Calculated properties

At the HSE06 level, a silicon-on-carbon antisite defect neighboring scandium at the silicon position in 4H-carborundum (space group #186) (4H polytype, charge 0, spin 1/2, on the quasi-cubic site of C and the quasi-cubic site of Si, about C3v symmetry, nucleus: C with 4 Si at 1.96 to 1.99 Å and 1 Sc at 2.28 Å, 4.81 Å from the atom with the most spin) shows an isotropic ¹³C hyperfine coupling a of -0.27 MHz, an axial ¹³C hyperfine coupling b (A∥ = a + 2b) of 1.43 MHz, a net spin on the atom (in its Voronoi cell) of 0.009 electrons and a net p spin on the atom (in its PAW sphere) of 0.004 electrons.